Calculations on BeHg2STe2 in P3m1 with r2SCAN yield a volume of 28.2 Å³/atom.
With HSE06, we obtain for W2O2Cl5F in C2/m a theoretical band gap of 0.00 eV.
With PET-OMat-S (machine-learned potential), we obtain for MoTi in Pm-3m (remark: without LO-TO splitting) a top optical phonon of 243 cm-1.
Calculations on NbFeNiSi2 in I-4m2 (with the lattice vectors of ZrFeNiSi2) with r2SCAN+rVV10 yield a density of states within about 0.2 eV of the Fermi level of 0.563 states/eV per atom.